First-principles data

PBE0-D3(BJ)/SMD//B3LYP-D4 with no outer waters gives the aqueous conversion of [Ce(OH)3(H2O)3] (distorted octahedral, doublet) to [Ce(OH)3(H2O)] (tetrahedral, doublet) (balanced by liquid water) (remark: not checked against measurements) a ΔG°(25 °C) of -4.6 kJ mol⁻¹. ωB97M-V/SMD//B3LYP-D4 with no outer waters gives the aqueous conversion of [Zn(C2H4NO2)(H2O)4]⁺ (octahedral, singlet, ligand bound by 1 O on N and 1 carbonyl O, protonated at amide N) to [Zn(C2H4NO2)(H2O)3]⁺ (trigonal bipyramidal, singlet, ligand bound by 1 O on N and 1 carbonyl O, protonated at amide N) (balanced by liquid water; ligand, in any protonation state: acetohydroxamate) (remark: not checked against measurements) a ΔG°(25 °C) of 4.9 kJ mol⁻¹. PBE0-D3(BJ)/SMD//B3LYP-D4 with no outer waters gives the aqueous conversion of [Cu(C2H5O7P2)(H2O)4]⁻ (distorted square pyramidal, doublet, ligand bound by 1 phosphoryl O, protonated at alcohol O and phosphoryl O) to [Cu(C2H5O7P2)(H2O)3]⁻ (trigonal bipyramidal, doublet, ligand bound by 2 phosphoryl O, protonated at alcohol O and phosphoryl O) (balanced by liquid water; ligand, in any protonation state: 1-hydroxyethane-1,1-diphosphonate) (remark: not checked against measurements) a ΔG°(25 °C) of -11.1 kJ mol⁻¹. LC-ωPBE-D3(BJ)/SMD//B3LYP-D4 with no outer waters predicts that the aqueous conversion of [Cu(SO4)2(H2O)4]²⁻ (octahedral, doublet, ligand bound by 2 sulfuryl O) to [Cu(SO4)2(H2O)3]²⁻ (square pyramidal, doublet, ligand bound by 2 sulfuryl O) (balanced by liquid water; ligand, in any protonation state: sulfate) (remark: not checked against measurements) has a ΔG°(25 °C) of -11.0 kJ mol⁻¹.